Calculated properties

Q: What does HSE give for the (11-20) surface of MgYPd4Sn2 [R-3m] (4.6 Å film) (remark: doubtful)?
A: The electronic DOS in a window of about ±0.2 eV centered on the Fermi energy is 0.463 states/eV per atom.